HSE run on Sc6In2O(111) surface in Fm-3m, cubic, 20.5-Å-thick slab finished: average DOS within approximately ±0.2 eV of the Fermi level = 0.858 states/eV per atom
optB86b-vdW run on TaSnPtS6 in Cm finished: average DOS within approximately ±0.2 eV of the Fermi level = 0.413 states/eV per atom
r²SCAN+SOC run on Sc4SbTe3 in I4/mmm, tetragonal (remark: doubtful: it includes the strain energy of another functional's geometry) finished: heat of formation = -1.27 eV atom⁻¹
HSE run on ZrTi2TaN4 in P2/m, monoclinic, O substituting for N (next to 2 Ta, 3 Ti and 1 Zr), substituted fraction x = 1/16 finished: average DOS within approximately ±0.4 eV of the Fermi level = 0.300 states/eV per atom